[DFT (PBEsol)] Pb2ZrO6 (space group P-3m1): G_Hill = 60.79 GPa, Young's modulus E in the Hill approximation = 161.4 GPa, elastic modulus C11 = 286.1 GPa, elastic modulus C12 = 118.7 GPa, elastic modulus C13 = 141.9 GPa
[SevenNet-0 (machine-learned potential)] Hf2InO (space group P6_3/mmc) (remark: doubtful: it relaxed to a cell whose proportions differ from the given one's by over 8%): G_Hill = 34.59 GPa, Young's modulus E in the Hill approximation = 96.96 GPa, elastic modulus C11 = 223.7 GPa, elastic modulus C12 = 128.8 GPa, elastic modulus C13 = 156.2 GPa, elastic modulus C33 = 164.4 GPa
[PET-OMat-S (machine-learned potential)] Sc5Ni4Ga (space group P4/mmm): G_Hill = 42.77 GPa, Young's modulus E in the Hill approximation = 112.1 GPa, elastic modulus C11 = 148.4 GPa, elastic modulus C12 = 70.56 GPa, elastic modulus C13 = 78.92 GPa, elastic modulus C33 = 134.8 GPa
[PET-OMat-S (machine-learned potential)] CoNi4Pd3 (space group Cmmm): G_Hill = 74.95 GPa, Young's modulus E in the Hill approximation = 197.0 GPa, polycrystalline Poisson's ratio ν (Hill average) = 0.314, isotropic aggregate VP = 5.237 km s⁻¹, speed of sound (shear waves, polycrystal) = 2.725 km s⁻¹, elastic Debye temperature θD = 390.1 K
[PET-OMAD-S (machine-learned potential)] MgHg2ZnTe4 (space group Pmm2): G_Hill = 12.59 GPa, Young's modulus E in the Hill approximation = 34.24 GPa, polycrystalline Poisson's ratio ν (Hill average) = 0.360, isotropic aggregate VP = 2.999 km s⁻¹, speed of sound (shear waves, polycrystal) = 1.404 km s⁻¹, elastic Debye temperature θD = 147.4 K
[DFT (PBEsol)] In3PAsSb (space group Pm): G_Hill = 25.20 GPa, Young's modulus E in the Hill approximation = 65.26 GPa, polycrystalline Poisson's ratio ν (Hill average) = 0.295, empirical Vickers hardness estimate = 3.805 GPa, isotropic aggregate VP = 3.999 km s⁻¹, speed of sound (shear waves, polycrystal) = 2.157 km s⁻¹
[PET-OMAD-S (machine-learned potential)] Pt3AgGa2 (space group P4/mmm): G_Hill = 45.50 GPa, Young's modulus E in the Hill approximation = 125.8 GPa, elastic modulus C11 = 251.3 GPa, elastic modulus C12 = 139.2 GPa, elastic modulus C13 = 154.0 GPa, elastic modulus C33 = 212.3 GPa
[CHGNet 0.3.0+D3(BJ) (machine-learned potential)] MgSb2O6 (space group C2/m): G_Hill = 45.90 GPa, Young's modulus E in the Hill approximation = 120.5 GPa, polycrystalline Poisson's ratio ν (Hill average) = 0.313, isotropic aggregate VP = 5.605 km s⁻¹, speed of sound (shear waves, polycrystal) = 2.926 km s⁻¹, elastic Debye temperature θD = 419.7 K
[SevenNet-0 (machine-learned potential)] BaMgPH (space group P4/nmm): G_Hill = 18.96 GPa, Young's modulus E in the Hill approximation = 49.34 GPa, elastic modulus C11 = 83.27 GPa, elastic modulus C12 = 25.12 GPa, elastic modulus C13 = 26.90 GPa, elastic modulus C33 = 54.39 GPa
[PET-OMat-S (machine-learned potential)] Ba2CoZnN2 (space group Pmmm): G_Hill = 33.40 GPa, Young's modulus E in the Hill approximation = 86.54 GPa, frequency of the highest optical mode at Γ in the computed cell = 698.9 cm-1, polycrystalline Poisson's ratio ν (Hill average) = 0.296, isotropic aggregate VP = 4.450 km s⁻¹, speed of sound (shear waves, polycrystal) = 2.397 km s⁻¹
[DFT (r2SCAN)] U2PtC2 (space group I4/mmm) (remark: doubtful): G_Hill = 69.09 GPa, Young's modulus E in the Hill approximation = 180.6 GPa, elastic modulus C11 = 228.5 GPa, elastic modulus C12 = 119.0 GPa, elastic modulus C13 = 86.96 GPa, elastic modulus C33 = 380.1 GPa
[PET-OMat-S (machine-learned potential)] PbMg2ZnTe4 (space group Pmm2) (remark: doubtful: the cell is unstable against strain in DFT): G_Hill = 6.25 GPa, Young's modulus E in the Hill approximation = 17.58 GPa, polycrystalline Poisson's ratio ν (Hill average) = 0.407, isotropic aggregate VP = 2.888 km s⁻¹, speed of sound (shear waves, polycrystal) = 1.145 km s⁻¹, elastic Debye temperature θD = 116.7 K